DFT results

r2SCAN predicts that orthorhombic Hg<sub>2</sub>Pb<sub>2</sub>Te<sub>3</sub>Se in No. 42 has an energy of formation of -0.22 eV per atom.

r2SCAN+D3(BJ) gives Lu2N in R-3m a volume of 18.4 Å³ per atom.

MACE-MPA-0 (machine-learned potential) predicts that Ba2Sb2O7 in Imma has an energy of formation of -2.19 eV per atom.

PBEsol gives LiBeP in P63/mmc a mean electron mass of 0.27 electron masses.

PBEsol gives tetragonal Mg<sub>3</sub>YZn<sub>4</sub> in No. 123 a volume of 18.3 Å³ per atom.

PBEsol predicts that tetragonal Mg<sub>2</sub>PtAg in No. 123 has a resistivity times mean free path, ρλ (in the basal plane) of 9.608 10⁻¹⁶ Ω m², a resistivity times mean free path, ρλ (along c) of 9.913 10⁻¹⁶ Ω m², a Poisson's ratio (Hill average) of 0.363, a longitudinal speed of sound in a polycrystal of 3.989 km/s, a transverse speed of sound in a polycrystal of 1.852 km/s and an elastic Debye temperature of 244.6 K.

r2SCAN gives tetragonal SrMg<sub>2</sub>Si<sub>2</sub> in No. 139 a volume of 22.6 Å³ per atom.

PBEsol+U gives orthorhombic La<sub>2</sub>Ni<sub>2</sub>Ga in No. 71 a density of states within about 0.2 eV of the Fermi level of 0.756 states/eV per atom.

PBEsol predicts that cubic Zr<sub>3</sub>AlC in No. 221 has a calculated band gap of 0.00 eV.

PBEsol gives monoclinic MoRu<sub>2</sub> in No. 15 (lattice parameters set to MoNi<sub>2</sub> values) a density of states within about 0.2 eV of the Fermi level of 0.698 states/eV per atom, a Drude plasma energy (mean over directions) of 7.054 eV and a resistivity times mean free path, ρλ (mean over directions) of 6.018 10⁻¹⁶ Ω m².

MACE-MPA-0 (machine-learned potential) predicts that Ru3Rh2Ag in P3m1 has a shear modulus (Hill average) of 114.7 GPa, a Young's modulus (Hill average) of 295.8 GPa, an elastic constant C11 of 466.4 GPa, an elastic constant C12 of 170.1 GPa, an elastic constant C13 of 119.1 GPa and an elastic constant C33 of 379.0 GPa.

r2SCAN gives orthorhombic InAlB<sub>2</sub>Sb<sub>3</sub>P in No. 25 a density of 5.155 g/cm³, a mean distance to the nearest neighbour of 2.302 Å, a lattice constant a of 3.857 Å, a lattice constant b of 8.041 Å, a lattice constant c of 5.813 Å and a mean distance from P to its 2 nearest neighbours of 2.041 Å.

LDA gives monoclinic Au<sub>6</sub>Bi<sub>3</sub>Te<sub>2</sub>Se in No. 8 a volume of 23.5 Å³ per atom.

PBEsol+D3(BJ) gives tetragonal ordered Cs<sub>2</sub>Se<sub>0.5</sub>Te<sub>0.5</sub> in No. 123 (remark: doubtful: it includes the strain energy of another functional's geometry) an energy of formation of -1.06 eV per atom.

r2SCAN predicts that orthorhombic Y<sub>4</sub>AsBiSb<sub>2</sub> in No. 65 ((001) in-plane biaxial strain of -2.4%) has a lowest optical phonon at the zone centre (negative if imaginary) of 66.96 cm⁻¹.

r2SCAN+rVV10 predicts that Sc2CdGa in Immm has a density of states within about 0.4 eV of the Fermi level of 0.651 states/eV per atom.

WC predicts that LaIr2P2 in I4/mmm (at 6 GPa) has a density of states within about 0.2 eV of the Fermi level of 0.523 states/eV per atom.

SCAN+rVV10 predicts that alpha-AuO<sub>2</sub>F<sub>6</sub> (pressurized to 2 GPa) has a net moment of 0.11 μB per atom.

r2SCAN gives bcc Ba ((001) in-plane biaxial strain of +1.5%) a resistivity from phonons at 300 K (in the basal plane) of 25.10 μΩ cm, a resistivity from phonons at 300 K (along c) of 26.02 μΩ cm, an electron-phonon coupling constant λ of 0.216 and an electrons' mean free path at 300 K of 14.26 nm. When unstrained Ba (Im-3m) is measured, the resistivity is 36 μΩ cm (293 K, electrical conductivity). When unstrained Ba (bcc, Im-3m) is measured, the resistivity is 35.7 μΩ cm (293 K).

GFN1-xTB (tight binding) gives tetragonal Ga<sub>6</sub>AlN<sub>7</sub> in No. 119 (remark: without LO-TO splitting) a top optical phonon of 532 cm⁻¹.

r2SCAN+rVV10 gives tetragonal MgAs<sub>2</sub> in No. 98 a mean electron mass of 0.15 electron masses.

r2SCAN predicts that orthorhombic V<sub>5</sub>Si in No. 65 (pressurized to 4.5 GPa) has a longest distance from V to its first shell of neighbours of 3.097 Å and a change in volume of -2.116 %.

r2SCAN gives trigonal Pb<sub>2</sub>SnS<sub>2</sub>Se in No. 156 a lowest optical phonon at the zone centre (negative if imaginary) of -32.47 cm⁻¹.

AM05 predicts that orthorhombic CoNi<sub>3</sub>Cu<sub>2</sub>Sn<sub>2</sub> in No. 69 has a density of states within about 0.2 eV of the Fermi level of 0.451 states/eV per atom.